{"compound": "InGaZnO4", "space_group": "P2/m, monoclinic", "system": "(Zn_Ga–V_O) defect complex, Ga and Zn ordered in rows, charge 0, spin 1/2, on the O site with 2 Ga and 2 Zn at a mean 1.99 Å, about Cs symmetry, nucleus: In with 6 O at 2.16 to 2.21 Å, 4.86 Å from the atom with the most spin, mean of 2 alike", "method": "PBEsol on HSE06 geometries", "remark": "this charge is never the stable one", "¹¹⁵In nuclear quadrupole coupling constant [MHz]": 147, "atomic spin population (Voronoi partitioning) [electrons]": 0.004}